Relaxed structures from a DFT study of the etch step *OH + *OH → *O + H2O(g) (H2O forming from OH and a neighbouring OH; once the site has reacted with 2 HF) on bare IrO2(110)

They can include metastable forms and reference structures, such as a clean host or a free molecule. Learned potentials proposed many of the starting structures, and made any amorphous part.

A slab (FHIr36O72), relaxed in r2SCAN+rVV10 with the first 36 atoms held:
110
Lattice="11.395 0 0 -4.3741 10.5221 0 0 0 22.5" pbc="T T F"
O 0 0 6
O 8.767 1.754 6
O 6.139 3.507 6
O 3.511 5.261 6
O 0.882 7.015 6
O -1.746 8.768 6
O 2.398 0.747 7.21
Ir 4.383 0.877 7.21
Ir 10.081 0.877 7.21
O 6.369 1.006 7.21
O -0.23 2.501 7.21
Ir 1.755 2.631 7.21
Ir 7.453 2.631 7.21
O 3.741 2.76 7.21
O 8.537 4.255 7.21
Ir -0.873 4.384 7.21
Ir 4.825 4.384 7.21
O 1.113 4.513 7.21
O 5.908 6.008 7.21
Ir 2.196 6.138 7.21
Ir 7.894 6.138 7.21
O -1.516 6.267 7.21
O 3.28 7.762 7.21
Ir -0.432 7.891 7.21
Ir 5.266 7.891 7.21
O 7.251 8.021 7.21
O 0.652 9.516 7.21
Ir -3.06 9.645 7.21
Ir 2.638 9.645 7.21
O 4.623 9.774 7.21
O 0 0 8.419
O 8.767 1.754 8.419
O 6.139 3.507 8.419
O 3.511 5.261 8.419
O 0.882 7.015 8.419
O -1.746 8.768 8.419
O 4.248 0.673 9.126
O 1.622 2.426 9.124
O -0.978 4.237 9.128
O 7.752 5.925 9.12
O 5.169 7.737 9.128
O 2.499 9.443 9.124
O 6.743 1.566 10.281
Ir 3.031 1.695 10.344
O 4.114 3.32 10.281
Ir 0.404 3.447 10.339
O 1.487 5.074 10.286
Ir 9.158 5.206 10.342
O -1.151 6.829 10.294
Ir 6.548 6.947 10.342
O 7.63 8.573 10.294
Ir 3.91 8.711 10.339
O 4.997 10.335 10.286
Ir 1.284 10.464 10.344
O 1.948 0.07 10.446
Ir 8.728 1.693 10.364
O -0.681 1.824 10.431
Ir 6.098 3.446 10.363
O 8.085 3.572 10.419
Ir 3.47 5.201 10.364
O 5.451 5.329 10.419
Ir 0.84 6.957 10.365
O 2.828 7.086 10.431
Ir -1.784 8.711 10.379
O 0.199 8.84 10.446
Ir 6.984 10.46 10.365
O 4.443 0.966 11.565
O 1.81 2.716 11.558
O -0.82 4.463 11.554
O 7.853 6.077 11.565
O 5.318 7.971 11.554
O 2.696 9.729 11.558
O 8.677 1.631 12.316
O 6.053 3.379 12.315
O 3.432 5.131 12.316
O 0.811 6.885 12.315
O -1.83 8.643 12.347
O 6.928 10.406 12.315
Ir 4.288 0.734 13.473
Ir 9.973 0.74 13.548
O -0.326 2.367 13.534
Ir 1.66 2.488 13.463
Ir 7.356 2.497 13.548
O 8.445 4.125 13.512
Ir -0.974 4.244 13.454
Ir 4.738 4.244 13.548
O 5.823 5.873 13.513
Ir 2.111 5.985 13.548
Ir 7.811 6.014 13.519
O -1.598 6.129 13.547
O 3.193 7.622 13.533
Ir -0.488 7.725 13.543
Ir 5.175 7.745 13.454
O 7.155 7.891 13.547
Ir -3.192 9.53 13.543
Ir 2.542 9.502 13.463
O 2.304 0.614 13.564
O 6.279 0.868 13.579
O 3.647 2.624 13.579
O 1.015 4.372 13.583
O 0.565 9.378 13.564
O 4.53 9.63 13.583
O 8.678 1.628 14.709
O 6.039 3.358 14.708
O 3.429 5.13 14.709
O 0.813 6.875 14.711
O 6.919 10.405 14.711
O -1.831 8.64 14.828
F 7.869 6.099 15.441
H -2.26 7.998 15.419

A slab (FHIr36O72), relaxed in r2SCAN+rVV10 with the first 36 atoms held:
110
Lattice="11.395 0 0 -4.3741 10.5221 0 0 0 22.5" pbc="T T F"
O 0 0 6
O 8.767 1.754 6
O 6.139 3.507 6
O 3.511 5.261 6
O 0.882 7.015 6
O -1.746 8.768 6
O 2.398 0.747 7.21
Ir 4.383 0.877 7.21
Ir 10.081 0.877 7.21
O 6.369 1.006 7.21
O -0.23 2.501 7.21
Ir 1.755 2.631 7.21
Ir 7.453 2.631 7.21
O 3.741 2.76 7.21
O 8.537 4.255 7.21
Ir -0.873 4.384 7.21
Ir 4.825 4.384 7.21
O 1.113 4.513 7.21
O 5.908 6.008 7.21
Ir 2.196 6.138 7.21
Ir 7.894 6.138 7.21
O -1.516 6.267 7.21
O 3.28 7.762 7.21
Ir -0.432 7.891 7.21
Ir 5.266 7.891 7.21
O 7.251 8.021 7.21
O 0.652 9.516 7.21
Ir -3.06 9.645 7.21
Ir 2.638 9.645 7.21
O 4.623 9.774 7.21
O 0 0 8.419
O 8.767 1.754 8.419
O 6.139 3.507 8.419
O 3.511 5.261 8.419
O 0.882 7.015 8.419
O -1.746 8.768 8.419
O 4.233 0.651 9.12
O 1.641 2.452 9.128
O -1.015 4.178 9.124
O 7.751 5.924 9.126
O 5.13 7.681 9.124
O 2.515 9.469 9.128
O 6.732 1.56 10.275
Ir 3.034 1.683 10.34
O 4.113 3.308 10.275
Ir 0.396 3.443 10.339
O 1.481 5.067 10.275
Ir 9.162 5.196 10.343
O -1.149 6.82 10.28
Ir 6.537 6.948 10.343
O 7.621 8.572 10.28
Ir 3.91 8.701 10.339
O 4.993 10.327 10.274
Ir 1.272 10.462 10.34
O 1.94 0.062 10.433
Ir 8.721 1.685 10.366
O -0.687 1.816 10.44
Ir 6.094 3.441 10.366
O 8.08 3.569 10.445
Ir 3.465 5.192 10.366
O 5.451 5.324 10.445
Ir 0.836 6.948 10.362
O 2.823 7.077 10.441
Ir -1.791 8.7 10.374
O 0.195 8.829 10.433
Ir 6.977 10.453 10.361
O 4.37 0.857 11.563
O 1.814 2.719 11.554
O -0.817 4.468 11.559
O 7.949 6.219 11.567
O 5.321 7.975 11.559
O 2.697 9.733 11.554
O 8.661 1.607 12.315
O 6.036 3.355 12.316
O 3.416 5.107 12.315
O 0.788 6.849 12.31
O -1.849 8.615 12.341
O 6.904 10.371 12.31
O 2.284 0.6 13.462
Ir 4.274 0.714 13.511
Ir 9.968 0.732 13.545
O -0.328 2.353 13.505
Ir 1.658 2.476 13.451
Ir 7.345 2.478 13.548
O 8.436 4.105 13.512
Ir -0.977 4.23 13.461
Ir 4.725 4.227 13.549
O 5.808 5.859 13.513
Ir 2.106 5.979 13.545
Ir 7.792 5.987 13.473
O 3.181 7.616 13.507
Ir -0.495 7.718 13.539
Ir 5.163 7.738 13.461
O 0.559 9.354 13.462
Ir -3.196 9.521 13.538
Ir 2.531 9.496 13.451
O 6.257 0.854 13.583
O 3.643 2.599 13.583
O 1.016 4.357 13.604
O -1.612 6.114 13.629
O 7.147 7.874 13.629
O 4.515 9.625 13.604
O 8.681 1.631 14.707
O 6.065 3.397 14.71
O 3.43 5.134 14.707
O 0.814 6.881 14.706
O 6.922 10.407 14.707
O -1.834 8.638 14.823
F 4.115 0.477 15.424
H -1.381 9.316 15.36

A slab (F2H2Ir36O72), relaxed in r2SCAN+rVV10 with the first 36 atoms held:
112
Lattice="11.395 0 0 -4.3741 10.5221 0 0 0 22.5" pbc="T T F"
O 0 0 6
O 8.767 1.754 6
O 6.139 3.507 6
O 3.511 5.261 6
O 0.882 7.015 6
O -1.746 8.768 6
O 2.398 0.747 7.21
Ir 4.383 0.877 7.21
Ir 10.081 0.877 7.21
O 6.369 1.006 7.21
O -0.23 2.501 7.21
Ir 1.755 2.631 7.21
Ir 7.453 2.631 7.21
O 3.741 2.76 7.21
O 8.537 4.255 7.21
Ir -0.873 4.384 7.21
Ir 4.825 4.384 7.21
O 1.113 4.513 7.21
O 5.908 6.008 7.21
Ir 2.196 6.138 7.21
Ir 7.894 6.138 7.21
O -1.516 6.267 7.21
O 3.28 7.762 7.21
Ir -0.432 7.891 7.21
Ir 5.266 7.891 7.21
O 7.251 8.021 7.21
O 0.652 9.516 7.21
Ir -3.06 9.645 7.21
Ir 2.638 9.645 7.21
O 4.623 9.774 7.21
O 0 0 8.419
O 8.767 1.754 8.419
O 6.139 3.507 8.419
O 3.511 5.261 8.419
O 0.882 7.015 8.419
O -1.746 8.768 8.419
O 4.271 0.703 9.125
O 1.643 2.464 9.129
O -1.015 4.18 9.127
O 7.76 5.929 9.127
O 5.155 7.724 9.129
O 2.52 9.473 9.125
O 6.738 1.559 10.278
Ir 3.034 1.687 10.34
O 4.114 3.311 10.278
Ir 0.395 3.446 10.344
O 1.479 5.07 10.283
Ir 9.165 5.197 10.349
O -1.146 6.821 10.291
Ir 6.541 6.948 10.344
O 7.624 8.573 10.283
Ir 3.903 8.71 10.341
O 4.989 10.331 10.278
Ir 1.283 10.461 10.339
O 1.941 0.064 10.423
Ir 8.723 1.689 10.364
O -0.686 1.817 10.437
Ir 6.096 3.442 10.364
O 8.081 3.571 10.442
Ir 3.464 5.194 10.359
O 5.452 5.325 10.437
Ir 0.837 6.949 10.368
O 2.825 7.078 10.423
Ir -1.789 8.701 10.368
O 0.196 8.832 10.418
Ir 6.977 10.454 10.359
O 4.378 0.862 11.558
O 1.808 2.71 11.555
O -0.821 4.461 11.572
O 7.945 6.215 11.572
O 5.32 7.972 11.555
O 2.626 9.634 11.558
O 8.662 1.608 12.312
O 6.044 3.354 12.312
O 3.421 5.093 12.303
O 0.785 6.852 12.332
O -1.859 8.616 12.332
O 6.9 10.375 12.303
O 2.289 0.611 13.444
O 3.196 7.609 13.443
O 0.555 9.371 13.436
Ir 4.281 0.723 13.505
Ir 9.97 0.741 13.541
O -0.324 2.364 13.507
Ir 1.662 2.488 13.453
Ir 7.353 2.481 13.549
O 8.442 4.113 13.511
Ir -0.969 4.245 13.481
Ir 4.742 4.23 13.541
O 5.818 5.869 13.507
Ir 2.148 5.971 13.532
Ir 7.802 5.996 13.481
Ir -0.521 7.758 13.533
Ir 5.17 7.75 13.454
Ir -3.196 9.537 13.532
Ir 2.534 9.491 13.505
O 6.267 0.853 13.58
O 3.652 2.605 13.582
O 1.026 4.368 13.638
O 7.15 7.885 13.638
O 4.514 9.633 13.582
O -1.607 6.131 13.666
O 8.697 1.653 14.705
O 6.072 3.404 14.705
O 3.454 5.141 14.699
O 6.932 10.423 14.699
O 0.835 6.898 14.821
O -1.836 8.68 14.821
H 1.304 7.588 15.333
H -1.379 9.377 15.333
F 4.079 0.486 15.414
F 2.394 9.214 15.413

A slab (F2H2Ir36O72), relaxed in r2SCAN+rVV10 with the first 36 atoms held:
112
Lattice="11.395 0 0 -4.3741 10.5221 0 0 0 22.5" pbc="T T F"
O 0 0 6
O 8.767 1.754 6
O 6.139 3.507 6
O 3.511 5.261 6
O 0.882 7.015 6
O -1.746 8.768 6
O 2.398 0.747 7.21
Ir 4.383 0.877 7.21
Ir 10.081 0.877 7.21
O 6.369 1.006 7.21
O -0.23 2.501 7.21
Ir 1.755 2.631 7.21
Ir 7.453 2.631 7.21
O 3.741 2.76 7.21
O 8.537 4.255 7.21
Ir -0.873 4.384 7.21
Ir 4.825 4.384 7.21
O 1.113 4.513 7.21
O 5.908 6.008 7.21
Ir 2.196 6.138 7.21
Ir 7.894 6.138 7.21
O -1.516 6.267 7.21
O 3.28 7.762 7.21
Ir -0.432 7.891 7.21
Ir 5.266 7.891 7.21
O 7.251 8.021 7.21
O 0.652 9.516 7.21
Ir -3.06 9.645 7.21
Ir 2.638 9.645 7.21
O 4.623 9.774 7.21
O 0 0 8.419
O 8.767 1.754 8.419
O 6.139 3.507 8.419
O 3.511 5.261 8.419
O 0.882 7.015 8.419
O -1.746 8.768 8.419
O 4.253 0.677 9.122
O 1.684 2.524 9.134
O -1.002 4.197 9.122
O 7.803 5.995 9.131
O 5.142 7.704 9.125
O 2.533 9.495 9.131
O 6.742 1.576 10.289
Ir 3.046 1.696 10.341
O 4.124 3.323 10.295
Ir 0.395 3.461 10.342
O 1.482 5.083 10.3
Ir 9.18 5.203 10.347
O -1.134 6.829 10.306
Ir 6.545 6.964 10.344
O 7.631 8.588 10.298
Ir 3.918 8.717 10.344
O 5.002 10.341 10.288
Ir 1.283 10.477 10.345
O 1.95 0.077 10.411
Ir 8.73 1.7 10.362
O -0.678 1.826 10.406
Ir 6.104 3.457 10.363
O 8.085 3.583 10.412
Ir 3.473 5.209 10.362
O 5.46 5.34 10.424
Ir 0.847 6.964 10.372
O 2.832 7.094 10.433
Ir -1.779 8.714 10.37
O 0.207 8.844 10.426
Ir 6.987 10.468 10.358
O 4.376 0.864 11.566
O 1.802 2.701 11.551
O -0.908 4.333 11.568
O 7.944 6.213 11.566
O 5.322 7.975 11.56
O 2.699 9.736 11.563
O 8.686 1.644 12.312
O 6.071 3.394 12.314
O 3.454 5.143 12.309
O 0.812 6.892 12.334
O -1.828 8.665 12.334
O 6.926 10.416 12.306
Ir 1.677 2.516 13.449
O 2.303 0.639 13.484
Ir 4.298 0.751 13.52
Ir 9.992 0.777 13.544
O -0.304 2.4 13.507
Ir 7.378 2.518 13.549
O 8.47 4.145 13.515
Ir -0.938 4.287 13.526
Ir 4.759 4.255 13.545
O 5.838 5.893 13.53
Ir 2.166 5.994 13.537
Ir 7.823 6.02 13.474
Ir -0.508 7.782 13.531
Ir 5.188 7.775 13.468
O 0.583 9.393 13.517
Ir 2.555 9.534 13.47
Ir -3.182 9.562 13.535
O 6.281 0.897 13.571
O 3.664 2.635 13.568
O 1.053 4.398 13.553
O -1.591 6.166 13.581
O 3.208 7.651 13.551
O 7.173 7.908 13.612
O 4.543 9.666 13.588
O 8.687 1.639 14.705
O 6.086 3.424 14.707
O 3.464 5.153 14.706
O 6.942 10.44 14.703
O 0.839 6.907 14.825
O -1.833 8.686 14.825
F 4.149 0.542 15.436
F -0.873 4.373 15.446
H 0.404 6.256 15.403
H -1.38 9.37 15.355

A slab (F2H2Ir36O72, net moment 0.1 μB), relaxed in r2SCAN+rVV10 with the first 36 atoms held:
112
Lattice="11.395 0 0 -4.3741 10.5221 0 0 0 22.5" pbc="T T F"
O 0 0 6
O 8.767 1.754 6
O 6.139 3.507 6
O 3.511 5.261 6
O 0.882 7.015 6
O -1.746 8.768 6
O 2.398 0.747 7.21
Ir 4.383 0.877 7.21
Ir 10.081 0.877 7.21
O 6.369 1.006 7.21
O -0.23 2.501 7.21
Ir 1.755 2.631 7.21
Ir 7.453 2.631 7.21
O 3.741 2.76 7.21
O 8.537 4.255 7.21
Ir -0.873 4.384 7.21
Ir 4.825 4.384 7.21
O 1.113 4.513 7.21
O 5.908 6.008 7.21
Ir 2.196 6.138 7.21
Ir 7.894 6.138 7.21
O -1.516 6.267 7.21
O 3.28 7.762 7.21
Ir -0.432 7.891 7.21
Ir 5.266 7.891 7.21
O 7.251 8.021 7.21
O 0.652 9.516 7.21
Ir -3.06 9.645 7.21
Ir 2.638 9.645 7.21
O 4.623 9.774 7.21
O 0 0 8.419
O 8.767 1.754 8.419
O 6.139 3.507 8.419
O 3.511 5.261 8.419
O 0.882 7.015 8.419
O -1.746 8.768 8.419
O 4.251 0.673 9.122
O 1.682 2.521 9.134
O -1.003 4.195 9.122
O 7.8 5.991 9.131
O 5.14 7.702 9.125
O 2.53 9.49 9.131
O 6.741 1.574 10.288
Ir 3.046 1.695 10.341
O 4.123 3.322 10.294
Ir 0.394 3.459 10.341
O 1.482 5.082 10.299
Ir 9.178 5.201 10.346
O -1.135 6.827 10.306
Ir 6.544 6.963 10.344
O 7.63 8.586 10.297
Ir 3.917 8.715 10.343
O 5.002 10.34 10.287
Ir 1.282 10.475 10.345
O 1.95 0.076 10.412
Ir 8.729 1.698 10.362
O -0.678 1.825 10.408
Ir 6.103 3.456 10.363
O 8.085 3.581 10.413
Ir 3.472 5.208 10.362
O 5.46 5.339 10.425
Ir 0.846 6.963 10.372
O 2.832 7.092 10.434
Ir -1.78 8.713 10.37
O 0.206 8.843 10.428
Ir 6.986 10.466 10.357
O 4.375 0.863 11.567
O 1.803 2.703 11.551
O -0.909 4.332 11.569
O 7.943 6.212 11.566
O 5.322 7.975 11.561
O 2.699 9.736 11.563
O 8.684 1.643 12.313
O 6.069 3.393 12.314
O 3.453 5.142 12.309
O 0.81 6.89 12.334
O -1.829 8.663 12.334
O 6.924 10.413 12.305
Ir 1.676 2.514 13.449
O 2.301 0.637 13.483
Ir 4.296 0.75 13.52
Ir 9.99 0.775 13.544
O -0.306 2.398 13.506
Ir 7.376 2.516 13.549
O 8.468 4.143 13.515
Ir -0.94 4.285 13.526
Ir 4.758 4.253 13.546
O 5.836 5.891 13.532
Ir 2.164 5.993 13.537
Ir 7.821 6.018 13.473
Ir -0.509 7.78 13.532
Ir 5.186 7.773 13.467
O 0.582 9.391 13.517
Ir 2.553 9.533 13.47
Ir -3.183 9.56 13.534
O 6.279 0.895 13.572
O 3.663 2.634 13.567
O 1.051 4.397 13.554
O -1.593 6.164 13.582
O 3.207 7.65 13.553
O 7.172 7.906 13.613
O 4.541 9.663 13.588
O 8.684 1.636 14.705
O 6.085 3.423 14.708
O 3.462 5.151 14.705
O 6.938 10.437 14.703
O 0.836 6.904 14.825
O -1.835 8.684 14.825
F 4.145 0.542 15.436
F -0.874 4.369 15.446
H 0.4 6.252 15.401
H -1.383 9.367 15.355

A slab (F2Ir36O71, net moment 0.2 μB), relaxed in r2SCAN+rVV10 with the first 36 atoms held:
109
Lattice="11.395 0 0 -4.3741 10.5221 0 0 0 22.5" pbc="T T F"
O 0 0 6
O 8.767 1.754 6
O 6.139 3.507 6
O 3.511 5.261 6
O 0.882 7.015 6
O -1.746 8.768 6
O 2.398 0.747 7.21
Ir 4.383 0.877 7.21
Ir 10.081 0.877 7.21
O 6.369 1.006 7.21
O -0.23 2.501 7.21
Ir 1.755 2.631 7.21
Ir 7.453 2.631 7.21
O 3.741 2.76 7.21
O 8.537 4.255 7.21
Ir -0.873 4.384 7.21
Ir 4.825 4.384 7.21
O 1.113 4.513 7.21
O 5.908 6.008 7.21
Ir 2.196 6.138 7.21
Ir 7.894 6.138 7.21
O -1.516 6.267 7.21
O 3.28 7.762 7.21
Ir -0.432 7.891 7.21
Ir 5.266 7.891 7.21
O 7.251 8.021 7.21
O 0.652 9.516 7.21
Ir -3.06 9.645 7.21
Ir 2.638 9.645 7.21
O 4.623 9.774 7.21
O 0 0 8.419
O 8.767 1.754 8.419
O 6.139 3.507 8.419
O 3.511 5.261 8.419
O 0.882 7.015 8.419
O -1.746 8.768 8.419
O 4.276 0.707 9.129
O 1.619 2.431 9.124
O -1.013 4.174 9.125
O 7.762 5.936 9.124
O 5.15 7.727 9.129
O 2.495 9.431 9.121
O 6.745 1.559 10.284
Ir 3.028 1.695 10.34
O 4.112 3.32 10.283
Ir 0.4 3.448 10.343
O 1.482 5.073 10.284
Ir 9.169 5.2 10.343
O -1.141 6.823 10.284
Ir 6.541 6.954 10.34
O 7.625 8.579 10.283
Ir 3.902 8.713 10.342
O 4.989 10.334 10.284
Ir 1.292 10.455 10.342
O 1.945 0.068 10.436
Ir 8.727 1.694 10.366
O -0.683 1.821 10.439
Ir 6.097 3.445 10.366
O 8.082 3.576 10.439
Ir 3.466 5.202 10.361
O 5.455 5.33 10.436
Ir 0.841 6.952 10.374
O 2.825 7.082 10.428
Ir -1.783 8.704 10.361
O 0.198 8.835 10.427
Ir 6.979 10.459 10.366
O 4.439 0.959 11.556
O 1.815 2.719 11.558
O -0.815 4.471 11.564
O 7.952 6.227 11.558
O 5.32 7.974 11.556
O 2.609 9.602 11.57
O 8.677 1.62 12.314
O 6.055 3.37 12.315
O 3.428 5.124 12.317
O 0.791 6.878 12.344
O -1.841 8.64 12.317
O 6.926 10.393 12.315
O 2.312 0.611 13.517
Ir 4.299 0.733 13.456
Ir 9.985 0.743 13.546
O -0.318 2.369 13.516
Ir 1.664 2.488 13.461
Ir 7.366 2.491 13.546
O 8.448 4.123 13.516
Ir -0.963 4.249 13.471
Ir 4.744 4.236 13.548
O 5.815 5.877 13.517
Ir 2.149 5.971 13.53
Ir 7.797 5.999 13.461
O 3.194 7.62 13.498
Ir -0.568 7.784 13.53
Ir 5.165 7.759 13.456
O 0.553 9.382 13.498
Ir -3.166 9.514 13.548
Ir 2.544 9.506 13.526
O 6.285 0.864 13.563
O 3.656 2.614 13.595
O 1.031 4.371 13.613
O -1.616 6.137 13.613
O 7.149 7.887 13.595
O 4.524 9.643 13.563
O 8.707 1.664 14.706
O 6.07 3.394 14.706
O 3.448 5.13 14.705
O -1.843 8.66 14.705
O 6.943 10.416 14.706
F 0.782 6.866 14.811
F 2.497 9.436 15.423

A slab (F2Ir36O71, net moment 0.1 μB), relaxed in r2SCAN+rVV10 with the first 36 atoms held:
109
Lattice="11.395 0 0 -4.3741 10.5221 0 0 0 22.5" pbc="T T F"
O 0 0 6
O 8.767 1.754 6
O 6.139 3.507 6
O 3.511 5.261 6
O 0.882 7.015 6
O -1.746 8.768 6
O 2.398 0.747 7.21
Ir 4.383 0.877 7.21
Ir 10.081 0.877 7.21
O 6.369 1.006 7.21
O -0.23 2.501 7.21
Ir 1.755 2.631 7.21
Ir 7.453 2.631 7.21
O 3.741 2.76 7.21
O 8.537 4.255 7.21
Ir -0.873 4.384 7.21
Ir 4.825 4.384 7.21
O 1.113 4.513 7.21
O 5.908 6.008 7.21
Ir 2.196 6.138 7.21
Ir 7.894 6.138 7.21
O -1.516 6.267 7.21
O 3.28 7.762 7.21
Ir -0.432 7.891 7.21
Ir 5.266 7.891 7.21
O 7.251 8.021 7.21
O 0.652 9.516 7.21
Ir -3.06 9.645 7.21
Ir 2.638 9.645 7.21
O 4.623 9.774 7.21
O 0 0 8.419
O 8.767 1.754 8.419
O 6.139 3.507 8.419
O 3.511 5.261 8.419
O 0.882 7.015 8.419
O -1.746 8.768 8.419
O 4.249 0.672 9.124
O 1.647 2.478 9.129
O -1.011 4.177 9.121
O 7.794 5.979 9.129
O 5.128 7.689 9.124
O 2.501 9.44 9.125
O 6.742 1.567 10.278
Ir 3.032 1.694 10.34
O 4.114 3.321 10.285
Ir 0.392 3.453 10.343
O 1.476 5.076 10.293
Ir 9.177 5.194 10.343
O -1.136 6.819 10.292
Ir 6.539 6.957 10.34
O 7.626 8.581 10.285
Ir 3.913 8.711 10.342
O 4.998 10.335 10.277
Ir 1.286 10.464 10.342
O 1.948 0.069 10.434
Ir 8.726 1.693 10.362
O -0.682 1.819 10.42
Ir 6.097 3.448 10.364
O 8.08 3.576 10.42
Ir 3.464 5.204 10.363
O 5.454 5.333 10.434
Ir 0.844 6.957 10.379
O 2.827 7.088 10.446
Ir -1.781 8.704 10.363
O 0.203 8.839 10.446
Ir 6.982 10.461 10.364
O 4.441 0.967 11.558
O 1.805 2.706 11.556
O -0.9 4.343 11.57
O 7.945 6.213 11.556
O 5.327 7.979 11.558
O 2.7 9.738 11.562
O 8.678 1.62 12.312
O 6.058 3.374 12.315
O 3.428 5.124 12.319
O 0.796 6.886 12.347
O -1.841 8.639 12.319
O 6.928 10.397 12.315
O 2.301 0.617 13.522
Ir 4.287 0.737 13.462
Ir 9.983 0.742 13.545
O -0.325 2.369 13.49
Ir 1.653 2.495 13.455
Ir 7.366 2.488 13.545
O 8.45 4.117 13.49
Ir 4.743 4.234 13.549
Ir -0.959 4.255 13.525
O 5.824 5.869 13.522
Ir 2.149 5.97 13.533
Ir 7.807 5.992 13.455
O 3.196 7.622 13.548
Ir 5.174 7.749 13.462
Ir -0.569 7.783 13.532
O 0.554 9.385 13.548
Ir -3.168 9.513 13.549
Ir 2.541 9.501 13.468
O 6.274 0.868 13.582
O 3.643 2.622 13.591
O 1.027 4.377 13.57
O -1.609 6.136 13.57
O 7.161 7.877 13.59
O 4.532 9.634 13.582
O 8.666 1.602 14.702
O 6.063 3.381 14.706
O 3.452 5.133 14.708
O -1.84 8.667 14.708
O 6.934 10.404 14.706
F 0.807 6.903 14.816
F -0.995 4.203 15.423

A slab (F2Ir36O71, net moment 1.5 μB), relaxed in r2SCAN+rVV10 with the first 36 atoms held:
109
Lattice="11.395 0 0 -4.3741 10.5221 0 0 0 22.5" pbc="T T F"
O 0 0 6
O 8.767 1.754 6
O 6.139 3.507 6
O 3.511 5.261 6
O 0.882 7.015 6
O -1.746 8.768 6
O 2.398 0.747 7.21
Ir 4.383 0.877 7.21
Ir 10.081 0.877 7.21
O 6.369 1.006 7.21
O -0.23 2.501 7.21
Ir 1.755 2.631 7.21
Ir 7.453 2.631 7.21
O 3.741 2.76 7.21
O 8.537 4.255 7.21
Ir -0.873 4.384 7.21
Ir 4.825 4.384 7.21
O 1.113 4.513 7.21
O 5.908 6.008 7.21
Ir 2.196 6.138 7.21
Ir 7.894 6.138 7.21
O -1.516 6.267 7.21
O 3.28 7.762 7.21
Ir -0.432 7.891 7.21
Ir 5.266 7.891 7.21
O 7.251 8.021 7.21
O 0.652 9.516 7.21
Ir -3.06 9.645 7.21
Ir 2.638 9.645 7.21
O 4.623 9.774 7.21
O 0 0 8.419
O 8.767 1.754 8.419
O 6.139 3.507 8.419
O 3.511 5.261 8.419
O 0.882 7.015 8.419
O -1.746 8.768 8.419
O 4.244 0.668 9.122
O 1.679 2.514 9.135
O -1.005 4.191 9.122
O 7.792 5.979 9.132
O 5.139 7.697 9.126
O 2.529 9.49 9.131
O 6.739 1.573 10.29
Ir 3.043 1.693 10.343
O 4.122 3.32 10.295
Ir 0.394 3.459 10.341
O 1.481 5.08 10.286
Ir 9.178 5.2 10.346
O -1.137 6.826 10.303
Ir 6.543 6.96 10.346
O 7.628 8.584 10.301
Ir 3.917 8.713 10.343
O 5.002 10.337 10.28
Ir 1.278 10.474 10.345
O 1.948 0.074 10.424
Ir 8.729 1.695 10.361
O -0.679 1.825 10.405
Ir 6.103 3.454 10.365
O 8.085 3.579 10.416
Ir 3.471 5.205 10.366
O 5.458 5.336 10.43
Ir 0.842 6.964 10.362
O 2.831 7.09 10.425
Ir -1.783 8.711 10.376
O 0.203 8.841 10.43
Ir 6.989 10.464 10.361
O 4.36 0.846 11.571
O 1.799 2.699 11.556
O -0.897 4.347 11.57
O 7.949 6.218 11.567
O 5.324 7.976 11.563
O 2.695 9.732 11.561
O 8.684 1.637 12.311
O 6.062 3.392 12.315
O 3.438 5.141 12.315
O 0.828 6.875 12.294
O 6.917 10.423 12.296
O -1.827 8.652 12.355
O 2.317 0.635 13.515
Ir 4.303 0.766 13.528
Ir 9.995 0.765 13.546
O -0.303 2.387 13.491
Ir 1.679 2.513 13.458
Ir 7.376 2.516 13.544
O 8.465 4.136 13.491
Ir -0.946 4.271 13.526
Ir 4.75 4.266 13.548
O 5.836 5.892 13.524
Ir 2.125 6.018 13.547
Ir 7.821 6.011 13.474
O 3.204 7.654 13.524
Ir -0.492 7.77 13.543
Ir 5.19 7.771 13.469
O 0.571 9.404 13.514
Ir -3.151 9.54 13.547
Ir 2.551 9.534 13.465
O 6.283 0.898 13.559
O 3.663 2.645 13.564
O 1.038 4.397 13.561
O -1.589 6.153 13.588
O 7.182 7.898 13.629
O 4.541 9.657 13.592
O 8.686 1.63 14.693
O 6.091 3.431 14.702
O 3.451 5.177 14.701
O 0.834 6.938 14.696
O 6.949 10.423 14.701
F 4.243 0.672 15.425
F -0.982 4.219 15.421
